Q: What does r²SCAN give for W6Mo (R-3)?
A: The crystallographic density D_x is 17.92 g/cc, the energy above the convex hull of competing phases is 4 meV per atom, the atomisation energy per atom is 7.63 eV per atom and the DOS at E_F is 0.40 per eV per atom.

Task: estimate the HSE result for Ga4SiO8 (C2/m).
Answer: cell volume per atom 10.5 A^3/atom

Q: What does r²SCAN give for the (510) surface of Ni2PtSi4 (C2/m) (no spin)?
A: The WF is 4.91 eV.

Q: What does r²SCAN give for the (101) face of Cs2Au3Sn (Pmma) (remark: on (101), next to Au)?
A: The E_a(H2(g) dissociative adsorption, r2SCAN) is 0.775 eV and the DFT-r2SCAN transition-state energy for bond cleavage in H2 is 0.78 eV.

Q: What does r²SCAN give for the (01-15) face of calcium titanate (R3c)?
A: The surface energy per unit area is 1.34 J/m².

Task: estimate the r²SCAN result for Ti36N (P-3m1) (no spin).
Answer: formation energy per atom -0.10 eV per atom

Task: estimate the r²SCAN result for Ca3Au2Bi2 (Cmmm).
Answer: crystallographic density D_x 8.23 g/cc, energy above the convex hull of competing phases 39 meV per atom, atomisation energy per atom 3.39 eV per atom and DOS at E_F 0.31 per eV per atom

Q: What does r²SCAN give for the (010) surface of Zr8N5 (C2/m)?
A: The surface energy per unit area is 2.33 J/m².

Q: What does PET-MAD, by classical dynamics give for Ti5VC5 (C2/m) (temperature: 1600)?
A: The mean linear thermal expansion coefficient from 300 to 1600 K by molecular dynamics with a universal interatomic potential is 7.6 ppm/°C.

Task: estimate the r²SCAN result for the (100) surface of LiTi2O4 (C2/m).
Answer: surface energy per unit area 0.72 J/m²

Task: estimate the r2SCAN+rVV10 result for the (121) face of Zr2In3 (P4/m).
Answer: surface energy per unit area 1.38 J/m²

Task: estimate the rev-vdW-DF2 result for LaAsS4 (P21/m).
Answer: cell volume per atom 25.8 A^3/atom

Q: What does derived from HSE06, and from the study of doping limits (r2SCAN, against HSE06's band edges) give for PtSiSb (Pbca)?
A: The width of the Fermi-level window between the doping limits is 1.45 eV.

Task: estimate the r²SCAN result for the (21-30) face of C14 HfAl2 (P63/mmc).
Answer: WF 4.06 eV

Q: What does GGA-PBEsol give for Sc2TiIr5B2 (P4/mbm)?
A: The formation energy per atom is -0.90 eV per atom.

Q: What does r2SCAN+rVV10 give for Au2(SeO3)2(SeO4) (Cmc21)?
A: The computed bandgap energy is 1.40 eV.

Task: estimate the RPBE result for the (111) face of vasilite (Pd16S7).
Answer: RPBE-calculated hydrogen adsorption energy ΔE_H* -0.31 eV

Task: estimate the r2SCAN+U+rVV10 result for the (100) face of Cu2FeO4 (Imma).
Answer: surface energy per unit area 1.37 J/m²

Task: estimate the r²SCAN result for ThCr2Si2-type SrRh2As2.
Answer: formation energy per atom -0.90 eV per atom

Task: estimate the r2SCAN+rVV10 result for hexagonal cadmium telluride.
Answer: bulk elastic modulus 42 GPa
As measured, CdTe (F-43m) has a bulk modulus of 42.1 GPa.

Q: What does HSE06 with spin-orbit coupling where it matters, over all directions give for SrGe2O5 (Cmce)?
A: The electron effective mass m* is 0.32 m_0.

Q: What does r²SCAN give for the (0001) face of Sr2Ca2Al15 (R-3m) (another cut)?
A: The surface energy per unit area is 0.59 J/m².

Task: estimate the r2SCAN+U, scaled to measurement result for Mg2SCl2 (P-3m1).
Answer: Mn²⁺ luminescence energy from r2SCAN+U 1.86 eV

Task: estimate the r²SCAN result for the (100) face of La4Mg3O9 (Cc) (remark: may be polar).
Answer: surface energy per unit area 0.97 J/m²

Task: estimate the HSE result for erbium titanate pyrochlore (remark: 4f levels left out).
Answer: computed bandgap energy 4.50 eV

Task: estimate the r²SCAN result for Zr3PbN (Cmcm).
Answer: total magnetic moment per atom 0.00 μB/atom

Q: What does r²SCAN give for ordered Ba0.8Sr0.2HfO3 (R-3m)?
A: The cell volume per atom is 14.5 A^3/atom.

Q: What does HSE give for CaScO(BO3) (Pnma)?
A: The computed bandgap energy is 6.19 eV.

Q: What does r²SCAN give for Fe2Be3B (P63/mmc)?
A: The shear modulus is 184 GPa and the Young modulus is 412 GPa.

Task: estimate the r²SCAN result for ordered Sr0.5Ca0.5HfO3 (Imm2).
Answer: formation energy per atom -3.63 eV per atom

Task: estimate the r²SCAN result for Ca3Pd2Zn2P4 (P-3m1).
Answer: shear modulus 42 GPa and Young modulus 107 GPa

Q: What does r2SCAN+D4 give for HfBi (P4/nmm)?
A: The cell volume per atom is 26.8 A^3/atom.